First-principles data

## monoclinic ZrO₂ (space group P2₁/c), complex formed by a C substitutional on O and a Ca substitutional on Zr (C_O–Ca_Zr), charge -1, spin 1/2, on the O site with 3 Zr at a mean 2.09 Å, about C1 symmetry, nucleus: Ca with 6 O at 2.21 to 2.42 Å, part of the defect, 2.99 Å from the atom with the most spin
PBEsol on HSE06 geometries results
C_Q(⁴³Ca): -3.56 MHz
spin-up minus spin-down electron count in the atom's Voronoi cell: 0.001 electrons

## alpha-Al₂O₃, complex formed by a Ca substitutional on Al and a Cl substitutional on O (Ca_Al–Cl_O), charge +1, spin 1/2, about C1 symmetry, nucleus: Ca with 7 O at 2.09 to 2.86 Å and 1 Cl at 2.51 Å, part of the defect, 4.0 Å from the atom with the most spin
r²SCAN on HSE06 geometries results
C_Q(⁴³Ca): -5.14 MHz
spin-up minus spin-down electron count in the atom's Voronoi cell: 0.017 electrons

## 4H-SiC (space group P6₃mc), Ca substitutional on Si (Ca_Si), 4H polytype, charge 0, spin 1, on the quasi-cubic site of Si, about Cs symmetry, nucleus: Ca with 5 C at 2.23 to 2.89 Å, part of the defect, 2.24 Å from the atom with the most spin
DD-PBE0 on HSE06 geometries results
C_Q(⁴³Ca): 3.07 MHz
spin-up minus spin-down electron count in the atom's Voronoi cell: 0.139 electrons

## AlN, complex formed by a Ca substitutional on Al and a Ga substitutional on Al (Ca_Al–Ga_Al), charge 0, spin 1/2, about C1 symmetry, nucleus: Ca with 5 N at 2.18 to 2.92 Å, part of the defect, 2.22 Å from the atom with the most spin
DFT-HSE06 results
C_Q(⁴³Ca): -3.97 MHz
quadrupolar asymmetry parameter η_Q: 0.32
spin-up minus spin-down electron count in the atom's Voronoi cell: 0.047 electrons
l = 0 projected spin population in the atom's PAW sphere: 0.004 electrons
l = 1 component of the spin population in the atom's PAW sphere: 0.013 electrons
N_d↑ − N_d↓ in the atom's PAW sphere: 0.032 electrons